Crystal, Space group, System, Functional, Computed E_g [eV]
intermetallic Ti4IrZn, P4/mmm, -, optB88-vdW, 0.0
PtAl3, Cmcm, -, r2SCAN+rVV10, 0.0
LuScV2O8, I-4m2, -, MS0, 3.2
Pb3Sn3S4Se2, P3m1, +1% uniaxial strain along [0001], B3PW91, 0.9